DFT results

In the lab, SnTe (Fm-3m) shows a band gap of 0.3 eV (0 K).
Q: What does G₀W₀@HSE06 give for rock-salt SnTe [Fm-3m] (on the r2SCAN structure)?
A: The theoretical smallest direct gap is 0.33 eV.

Task: estimate the r2SCAN+D3 result for vacancy-ordered double perovskite cesium hexaiodotellurate(IV).
Answer: theoretical smallest direct gap 1.84 eV

Q: What does PBE0 give for Na5Al3F14 [P4/mnc, No. 128]?
A: The theoretical smallest direct gap is 9.81 eV.

Task: estimate the HISS result for Cs4Ge(P2Se6)2 [Pca21] (on the r2SCAN+rVV10 structure).
Answer: theoretical smallest direct gap 2.44 eV

Q: What does DD-RSH-CAM with spin-orbit coupling give for CsNbB2O6 [Pmn2_1, No. 31] (geometry: r2SCAN)?
A: The theoretical smallest direct gap is 7.21 eV.

Q: What does G₀W₀@r2SCAN, plus r2SCAN's shift by spin-orbit coupling give for ilmenite-type sodium metabismuthate (geometry: r2SCAN)?
A: The theoretical smallest direct gap is 3.20 eV.

Task: estimate the HSEsol result for Ba2HgS5 [Pnma, No. 62].
Answer: theoretical smallest direct gap 2.67 eV

Task: estimate the r2SCANh result for NZP-type RbTi2(PO4)3.
Answer: theoretical smallest direct gap 4.16 eV

Q: What does vdW-DF3-opt2 give for gadolinium orthovanadate (GdVO4) [I4_1/amd, No. 141]?
A: The theoretical smallest direct gap is 2.93 eV.

Task: estimate the DD-r2SCANH with spin-orbit coupling result for russellite bismuth tungsten oxide (geometry: r2SCAN).
Answer: theoretical smallest direct gap 3.73 eV

Task: estimate the r2SCANh result for NaYTe4O10 [P42/nbc].
Answer: theoretical smallest direct gap 4.52 eV

Measurements on Dy2S3 (Pnma) find a band gap of 1.77 eV (orthorhombic).
Task: estimate the G₀W₀@r2SCAN result for dysprosium sesquisulfide (Dy2S3) [Pnma, No. 62] (geometry: r2SCAN) (remark: 4f levels left out).
Answer: theoretical smallest direct gap 1.96 eV

Task: estimate the HSE06+D3 result for orthorhombic germanium disulphide.
Answer: theoretical smallest direct gap 3.63 eV

Task: estimate the r2SCANh result for LaSbS2Br2 [P2_1/c, No. 14] (structure from r2SCAN with the rVV10 vdW correction).
Answer: theoretical smallest direct gap 3.07 eV

Task: estimate the revTPSS result for tetragonal strontium molybdate(VI).
Answer: theoretical smallest direct gap 3.82 eV

In the lab, Tl6SeI4 (P4/mnc) shows a band gap of 1.86 eV (tetragonal, direct).
Task: estimate the HISS result for Tl6SeI4 [P4/mnc] (on the r2SCAN+rVV10 structure).
Answer: theoretical smallest direct gap 2.03 eV